Task: estimate the rev-vdW-DF2 result for the reaction CH3CHC* → CH2CHC* + H* on Ru/Si-terminated CsCl-type RuSi(110) (remark: not checked against measurements).
Answer: reaction energy for separately adsorbed reactants and products 0.39 eV

Q: What does r2SCAN + Boltzmann transport with electron-phonon scattering give for B2 YAu [Pm-3m] (remark: this method missed its lab check on Hall coefficients for a constant mean free path; may not be converged)?
A: The ordinary Hall coefficient for ω<sub>cτ</sub> ≪ 1 at 295 K (R<sub>H</sub> < 0 for electrons) is 0.129 ×10⁻¹⁰ m³/C and the lattice-scattering-limited Hall mobility at 295 K is 0.49 cm² V⁻¹ s⁻¹.

Task: estimate the HSE06 on r2SCAN geometries result for an O atom (bonded to 1 In and 3 Zn; 3.44 Å from the defect) at interstitial H (charge +1; as a hydroxyl; nearest metals Ga at 2.5 Å, Zn at 2.5 Å, Zn at 2.5 Å, Zn at 2.6 Å and Zn at 2.9 Å) in amorphous multicomponent oxide with In, Ga and Zn cations in a mole ratio of 1:1:4 (remark: such values missed their lab check; a learned potential made the glass).
Answer: NQCC C_Q for ¹⁷O -2.07 MHz

Task: estimate the r²SCAN result for an O atom (bonded to 1 In and 2 Ga; 2.34 Å from the defect) at interstitial H (charge -1; as H on metal; nearest metals In at 1.8 Å, Ga at 1.9 Å, Ga at 3.2 Å, In at 3.3 Å and Ga at 3.7 Å) in amorphous In-Ga oxide (In:Ga = 1:2) (remark: not checked against measurements; a learned potential made the glass; usually not the lowest form at this charge; without the cell's charged background, about 0.2 eV higher per unit of positive charge; with the core hole its sign may differ).
Answer: initial-state O 1s core-level shift (CLS) from the mean O binding energy in the defect-free film -0.33 eV and initial-state oxygen 1s core-electron binding energy minus that of the same atom without the defect -0.24 eV

Task: estimate the DD-PBE0 + transition-state theory with r2SCAN prefactors result for interstitial hydrogen in amorphous indium gallium oxide (In:Ga = 2:1) (model 8 (180 atoms/cell)) (remark: a learned potential made the glass; the activation energy is too high, to judge by measurements).
Answer: log10 D (cm²/s) at 100 °C, q = +1 -19.6, log10 D (cm²/s) at 200 °C, q = +1 -15.7, log10 D (cm²/s) at 300 °C, q = +1 -13.2 and log10 D (cm²/s) at 400 °C, q = +1 -11.4

Task: estimate the harmonic transition-state theory on r2SCAN+rVV10//rev-vdW-DF2 result for the reaction N2H4* → NH2NH* + H* on Ru(0001) precovered with 1.3 (Cp) per nm² (1.59 nm² cell) (remark: the same calculation in rev-vdW-DF2 missed its lab check on clean surfaces' barriers).
Answer: log10 k<sub>fwd</sub> (s⁻¹) at 200 °C 5.4, log10 k<sub>fwd</sub> (s⁻¹) at 300 °C 6.8, log10 k<sub>fwd</sub> (s⁻¹) at 400 °C 7.8 and log10 of the site-normalized backward rate constant in s⁻¹ at unit coverages, 300 °C -1.4

Task: estimate the GGA-PBEsol result for the Σ99 (771)[1-10] symmetric tilt grain boundary in fcc Al (remark: the same calculation in r2SCAN missed its lab check).
Answer: interfacial energy of the grain boundary 0.386 J m-2

Q: What does ωB97M-V//ωB97X-D3(BJ) give for the gas-phase dissociation Rh(NH2)(OAc)2⁻ (rearranged) → Rh(NH2)(OAc)⁻ (rearranged) + OAc (remark: not checked against measurements)?
A: The E<sub>diss</sub> at 0 K is 3.76 eV.

Q: What does r2SCAN+rVV10 give for the reaction Si-O + HBr → Si-Br + H-O of one molecule with one Si-O bond in low-k organosilicate glass (SiCOH) with a 1:1 CH3:Si ratio (Si<sub>22</sub>C<sub>22</sub>O<sub>33</sub>H<sub>66</sub> supercell) (at one 1.64 Å bond picked for a low transition state, with the attacked Si bonded to O at 1.61, O at 1.64, O at 1.64 and C at 1.84 Å, and the leaving O to 2 Si at an angle of 127° to the bond, with the molecule beside it, before it reacts) (remark: the glass is a bond-switching model)?
A: The partial charge of the attacked silicon from Bader analysis is 3.15 e, the partial charge (Bader) on the leaving O is -1.62 e, the Bader charge of the molecule-derived Br is -0.28 e and the partial charge (Bader) on the transferred H is 0.26 e.

Task: estimate the rev-vdW-DF2 result for Ir_2 cluster on the clean MgO(100) surface (lowest-energy geometry found, no chemical reaction with the support) (remark: the same calculation in r2SCAN+rVV10 missed its lab check).
Answer: energy released per atom when isolated adatoms aggregate into the cluster (positive if exothermic) 1.30 eV, reaction energy for cluster(N) → cluster(N−1) + isolated adatom, all adsorbed 2.59 eV, energy per atom relative to the bulk metal 4.23 eV and binding energy per atom relative to free atoms (positive = bound) 3.48 eV

Q: What does LAK on r2SCAN geometries give for SiGe (space group F-43m) doped with 7.3×10²⁰ cm⁻³ Bi occupying 3.12% of the Ge sublattice (neutral dopants arranged periodically in an ordered alloy, fixed undoped r2SCAN cell, without spin-orbit interaction) (remark: not checked against measurements)?
A: The E<sub>F</sub> relative to the CB edge is 0.200 eV.

Task: estimate the DD-RSH-CAM result for Ir<sub>Zn</sub> in rhombohedral ZnInGaO<sub>4</sub> (indium gallium zinc oxide) [R3m].
Answer: ZPL (e⁻ capture at q = +3) 2.24 eV, lattice relaxation energy for electron capture by the +3 charge state 1.32 eV, ⟨ħω⟩ (e⁻ capture, initial q = +3) 82 meV, S (Huang–Rhys, lower bound) for e⁻ capture at q = +3 16.2, classical activation energy for non-radiative electron capture by a centre of charge +3 0.16 eV and luminescence band maximum for radiative capture of an electron by the defect with charge +3 0.92 eV

Q: What does ωB97X-D3(BJ) give for gaseous VO(OMe)2⁻ (triplet, anion of: dimethoxooxovanadium)?
A: The q<sub>Hirshfeld</sub>(V) is 0.32 e, the charge from Hirshfeld population analysis on the lone O bound to the central V is -0.53 e, the net Hirshfeld charge per methoxo group is -0.40 e, the V Hirshfeld spin population is 1.95, the Hirshfeld ρ<sub>s</sub> of the terminal O at the central V is -0.07 and the Hirshfeld spin population ρ<sub>s</sub> of each OCH₃ ligand is 0.06.

Task: estimate the BEEF-vdW on rev-vdW-DF2 geometries result for an ordered monolayer of the thiol C6H6S (R-SH → RS* + ½ H2, R = phenyl) on (111) face of bare silver (4.63 molecules per square nanometre, with 2 in the computational cell) (remark: not checked against measurements; without the metal adatoms that real thiolates bind).
Answer: ΔE<sub>rxn</sub> per molecule (vs uncoated surface + gas, negative if favourable) -0.52 eV

Q: What does transition-state theory on rev-vdW-DF2//r2SCAN+rVV10 give for 1,3-diisopropylimidazol-2-ylidene adsorbed on bare tungsten(110) (surface cell area 1.13 nm²) (remark: this method missed its lab check on desorption)?
A: The Arrhenius activation energy of molecular desorption at 250 °C is 3.55 eV, the base-10 logarithm of the rate constant for desorption of the intact molecule in s⁻¹ at 150 °C is -22.3, the base-10 logarithm of the rate constant for desorption of the intact molecule in s⁻¹ at 250 °C is -14.2, the base-10 logarithm of the rate constant for desorption of the intact molecule in s⁻¹ at 350 °C is -8.7 and the base-10 logarithm of the rate constant for desorption of the intact molecule in s⁻¹ at 450 °C is -4.8.

Q: What does ωB97M-V//ωB97X-D3(BJ) give for gaseous Rh(hfac) (name: (hexafluoroacetylacetonato)rhodium) (remark: not checked against measurements; a ground state's spin is unsure; spin-contaminated)?
A: The adiabatic electron affinity EA_ad is 1.54 eV.

Task: estimate the HSE06 + Boltzmann transport with a constant mean free path result for SrIn4 [I4/mmm] (r2SCAN structure) (remark: not checked against measurements).
Answer: three-axis-averaged transverse orbital Δρ/ρ(0) at Bℓ = 100 T nm (ℓ the mean free path) 6.0 %, three-axis-averaged transverse orbital Δρ/ρ(0) at Bℓ = 1000 T nm (ℓ the mean free path) 93 %, longitudinal orbital magnetoresistance Δρ/ρ at Bℓ = 100 T nm, averaged over three axes 3.2 % and longitudinal orbital magnetoresistance Δρ/ρ at Bℓ = 1000 T nm, averaged over three axes 36 %

Task: estimate the r²SCAN result for a Zn atom (bonded to 4 O; to 5 O without the defect; 3.11 Å from the defect) at interstitial H (charge -1; as H on metal; nearest metals Zn at 1.7 Å, In at 1.8 Å, Zn at 2.6 Å, Zn at 3.1 Å and Ga at 3.2 Å) in amorphous multicomponent oxide with In, Ga and Zn cations in a mole ratio of 5:1:3 (remark: not checked against measurements; a learned potential made the glass; usually not the lowest form at this charge; without the cell's charged background, about 0.2 eV higher per unit of positive charge; with the core hole its sign may differ).
Answer: initial-state Zn 1s core-level shift (CLS) from the mean Zn binding energy in the defect-free film -0.02 eV and initial-state zinc 1s core-electron binding energy minus that of the same atom without the defect -0.06 eV

Task: estimate the HSE result for the V<sub>O</sub>-V<sub>O</sub> complex in hexagonal germanium dioxide (+1 charge state, S = 1/2, symmetry close to C1) (remark: this charge is never the stable one).
Answer: summed spin population Σρ(Ge) 0.70 electrons and summed spin population Σρ(O) 0.30 electrons

Q: What does rev-vdW-DF2 give for the reaction Al(N(CH3)2)3Cl* → Al(N(CH3)2)3* + Cl* on Al-terminated RuAl(100) (remark: this method missed its lab check)?
A: The transition-state energy relative to the adsorbed reactant is 0.93 eV.

Q: What does r2SCAN + transition-state theory with a kT/h prefactor give for a Si dangling bond (backed by three Si, a centre of the Pb family) near the interface of SiO<sub>2</sub> on (001) silicon (model 2) (1.2 Å into the Si from interface 2, total charge 0, reaction: Si-H + H′2 → Si-H′ + HH′) (remark: one path at one site in one model; the reactants have a lower arrangement; the same calculation in HSE06 missed its lab check)?
A: The log10(k<sub>forward</sub> [s⁻¹]), ZPE included, at 125 °C is -16.2 and the log10(k<sub>forward</sub> [s⁻¹]), ZPE included, at 400 °C is -4.1.

Task: estimate the r2SCAN+rVV10 result for the band of the Sb-H stretch of SbH2 bonded to Ge (2 modes per cell) at the reacting site after the step SbH3(g) → SbH2* + H* (at the two atoms of one dimer (bare Ge and bare Ge)) on (2×1) Si(001) with H termination everywhere else (2.4 nm² surface cell) (remark: not checked against measurements; this method's intensities are noisy on Si and Ge, and weak ones by twofold or more; the product may have lower forms).
Answer: IR band intensity per simulation cell (electric field along the surface normal) 11 km/mol

Task: estimate the HSE result for the O<sub>i</sub>-P<sub>Si</sub> complex in β-silicon nitride (lowest-energy configuration for each charge state) (remark: not checked against measurements).
Answer: relaxation volume at charge -1, Fermi level at the top of the valence band 2.1 Å³, defect relaxation volume in charge state -1 at E<sub>F</sub> = E<sub>CBM</sub> -0.1 Å³, biaxial strain coefficient of the formation energy ((001) plane, tensile strain positive) in charge state -1, Fermi energy at the valence-band maximum -172 meV/%, lowest slope of formation energy vs. tensile strain among defect orientations, uniaxial stress along [100], charge -1, Fermi level at the valence band maximum -65 meV/% and formation energy change per unit tensile strain under [100] uniaxial stress, highest value over orientations, q = -1, E<sub>F</sub> at the valence band maximum -28 meV/%

Q: What does r2SCAN+rVV10 give for the ligand transfer F* + SiCl4 → Cl* + SiFCl3, which hands Cl to a top Hf atom (originally bonded to 5 F and 1 O) on amorphous HfO2 with 6.7 F per nm² (1.19 nm² cell) (remark: not checked against measurements; one patch of a glass that a learned potential made; the surface is metastable, as it has a lower form)?
A: The pre-reaction adsorption energy, negative for a bound state is -0.67 eV, the net reaction energy including product desorption, relative to the separated reactants is -0.30 eV, the energy of the adsorbed product state with respect to the separated reactants is -0.63 eV and the reaction energy of the product desorption step is 0.34 eV.

Task: estimate the ωB97M-V//r2SCAN+rVV10 result for the reaction AlI2* + F* → Al vacancy + AlFI2(g) at a top Al atom (originally bonded to 5 F) on non-crystalline AlF<sub>3</sub> (1.39 nm² supercell) (remark: not checked against measurements; one site of one small amorphous model).
Answer: energy change on desorption of the etch product 3.76 eV

Q: What does DD-PBE0 on HSE06 geometries give for the H<sub>i</sub>-V<sub>C</sub> complex in cubic C (carbon) [Fd-3m] (charge -2, spin 1/2, about Cs symmetry, nucleus: C with 4 C at 1.51 to 1.56 Å, 1.51 Å from the atom with the most spin, mean of 2 alike)?
A: The A<sub>iso</sub>(¹³C) is -7.24 MHz, the ¹³C anisotropic hyperfine parameter b (A∥ = a + 2b) is 1.83 MHz and the site spin magnetisation (Voronoi-cell integration) is 0.008 electrons.

Task: estimate the r2SCAN+rVV10 result for an isolated slab with 2 metal-atom layers built from bulk P42/nmc Hf<sub>0.5</sub>Zr<sub>0.5</sub>O<sub>2</sub> in the (101) orientation (alternating Hf/Zr planes, 2 F substituting for each of 4 O per 45 Å² per side, indexed to a 3.6 × 3.6 × 5.2 Å cell) (remark: not checked against measurements; the film left that phase as it relaxed, and what it became depends on the search; the phase may yet survive in DFT).
Answer: average nearest-neighbour bond length in cation plane 1 counted inwards from the surface (mean of upper and lower faces) 2.083 Å

Q: What does HSE06 (relaxed in HSE06) give for the F dopant at the O site of amorphous In-Zn-O with cation ratio In:Zn = 1:2 (site: O, original bond lengths: O–Zn 1.95 and 1.98 Å, O–In 2.17 and 2.28 Å) (remark: a learned potential made the glass; not checked against measurements; one site in one model)?
A: The (-/+) CTL below the CBM is -1.21 eV.

Q: What does r²SCAN give for migration of the hydrogen interstitial in orthorhombic TiSi<sub>2</sub> (titanium disilicide) [Fddd] (highest saddle point along the three-dimensional migration path, H adjacent to 2 Si and 1 Ti) (remark: rough, from a coarse k-mesh)?
A: The relaxation volume is 3.2 Å³.

Q: What does r2SCAN on rescaled PBEsol geometries give for an unsupported (100) film with a thickness of 0.69 nm, made of cubic Co (cobalt) [Fm-3m] (4-atomic-layer-thick film) (remark: a lower magnetic state may have been missed)?
A: The N(E<sub>F</sub>) is 0.710 states/(eV atom).

Q: What does rev-vdW-DF2 give for an antiparallel bilayer of HfS2 on H-MoTe2 sliding from AbA BaC to AbA CbA stacking (bottom-up stacking notation, uppercase anions, strained into a commensurate 1×1 cell) (remark: not checked against measurements; rough, as the gap is nearly or fully closed)?
A: The change in the electrostatic potential jump, upper minus lower vacuum is -31.3 mV and the reversible 2D polarisation P<sub>⊥</sub> (half the absolute change in perpendicular dipole moment per unit area) is 0.139 pC/m.

Task: estimate the B3LYP-D4/C-PCM result for aqueous-phase Si–O bond scission in the SiO<sub>2</sub> cluster model Si(OSiH<sub>3</sub>)<sub>3</sub>-OH by HO<sub>2</sub>⁻ without O–O cleavage in the anion (associative pathway, 3 additional explicit waters, etchant concentration 1 mol/L) (remark: this method missed its lab check).
Answer: G(top) − G(bottom) at 25 °C for the two points that set the ωB97M-V barrier 84.0 kJ/mol